Simulation summary

monoclinic MoCo (P21/m), (10-2)-oriented surface by DFT (r2SCAN) → γ_surf 2.63 J/m^2
tetragonal LiBH4 (P42/m), (301)-oriented surface by DFT (r2SCAN) (remark: perhaps lowered by a distortion) → γ_surf 0.06 J/m^2
cubic RaSiF6 (F-43m), (331)-oriented surface by DFT (r2SCAN) → γ_surf 0.35 J/m^2
cubic Th4AgAs3 (Pm-3m), (310)-oriented surface by r²SCAN+rVV10 → γ_surf 1.37 J/m^2
orthorhombic Ag2TaSbO6 (Imma), (211)-oriented surface by DFT (r2SCAN) (remark: perhaps lowered by a distortion) → γ_surf 1.08 J/m^2
orthorhombic TaMn2Fe6 (Cmc21), (110)-oriented surface by DFT (r2SCAN) → γ_surf 2.30 J/m^2
orthorhombic Y3MnFe2C6 (Amm2), (311)-oriented surface by DFT (r2SCAN) → γ_surf 1.60 J/m^2
hexagonal DyPtAu (P-62m), (20-21)-oriented surface by DFT (r2SCAN) → γ_surf 1.23 J/m^2
orthorhombic Be23Si5N22 (Pmm2), (010)-oriented surface by DFT (r2SCAN) (remark: may be polar) → γ_surf 3.06 J/m^2
B20 MnSi (P213), (100)-oriented surface by DFT (PBEsol) → γ_surf 2.49 J/m^2
monoclinic Sr3Ca5Mn8O24 (Pm), (100)-oriented surface by DFT (r2SCAN) → γ_surf 1.36 J/m^2
RbPO3 (Immm), (121) surface by DFT (r2SCAN) → γ_surf 0.11 J/m^2
tetragonal Ag2HgGeTe4 (I-4), (213)-oriented surface by r²SCAN+D4 (remark: may be polar) → γ_surf 0.40 J/m^2
tetragonal NbWB2 (I41md), (105)-oriented surface by DFT (r2SCAN) → γ_surf 3.20 J/m^2
tetragonal Fe2MnGe (P4/mmm), (111)-oriented surface by DFT (r2SCAN) → γ_surf 1.75 J/m^2
monoclinic V2GeAs (P21/m), (10-1)-oriented surface by DFT (r2SCAN) → γ_surf 1.41 J/m^2
Na4Li7Cu3SnTe9 (C2221), (100) surface by DFT (r2SCAN) → γ_surf 0.23 J/m^2
orthorhombic NaFeO2 (Pna21), (320)-oriented surface by DFT (r2SCAN) (remark: may be polar) → γ_surf 1.11 J/m^2
monoclinic As2O3 (P21), (001)-oriented surface by r²SCAN+rVV10 → γ_surf 0.16 J/m^2
orthorhombic InGaGe2Te (C2221), (170)-oriented surface by r²SCAN+rVV10 → γ_surf 0.76 J/m^2
Ag3CuTeS (P21), (110) surface by r²SCAN+rVV10 (remark: perhaps lowered by a distortion) → γ_surf 0.47 J/m^2
orthorhombic Cs2SiAs2 (Ibam), (100)-oriented surface by DFT (r2SCAN) → γ_surf 0.16 J/m^2
orthorhombic Mo6Co5Si7 (Ama2), (011)-oriented surface, no spin by DFT (r2SCAN) → γ_surf 2.19 J/m^2
antiperovskite Ca3SnO, (110)-oriented surface by DFT (r2SCAN) → γ_surf 0.95 J/m^2
CsFeSe2 (C2/m), (001) surface by r²SCAN+rVV10 → γ_surf 0.22 J/m^2
rhombohedral CrMoO3 (R3c), (10-14)-oriented surface by r²SCAN+U → γ_surf 1.88 J/m^2
hexagonal MgTi2Se3 (P63/mmc), (10-10)-oriented surface by DFT (r2SCAN) → γ_surf 0.62 J/m^2
monoclinic Na10Ni7Al12O36 (C2/m), (001)-oriented surface by DFT (r2SCAN) → γ_surf 0.82 J/m^2
Co2Mn3SiO10(OH)2 (Pm), (100) surface by r²SCAN+rVV10 → γ_surf 1.55 J/m^2
Ti2BC (C2/m), (112) surface by DFT (r2SCAN) → γ_surf 2.82 J/m^2
triclinic K14(TeSe2)(PO4)4 (P1), (1-11)-oriented surface by DFT (r2SCAN) → γ_surf 0.33 J/m^2
YCo (R-3m), (0001) surface by DFT (r2SCAN) → γ_surf 0.72 J/m^2